Computed values

Within HSE06 on r2SCAN geometries, the 24 Ga atoms in amorphous InGaZnO4 (cooled at 3 K/ps) (defect-free, quenched sample 4) (remark: such values missed their lab check; a learned potential made the glass) is found to have a mean size of the quadrupole coupling C_Q of ⁷¹Ga (over all) of 16.8 MHz, a mean size of the quadrupole coupling C_Q of ⁷¹Ga (over the 17 bonded to 4 O) of 17.6 MHz and a mean size of the quadrupole coupling C_Q of ⁷¹Ga (over the 7 bonded to 5 O) of 14.9 MHz.